Q: What does DFT-HSE06 give for B33 HfPt in Cmcm?
A: The density of states within about 0.4 eV of the Fermi energy is 0.394 states/eV per atom.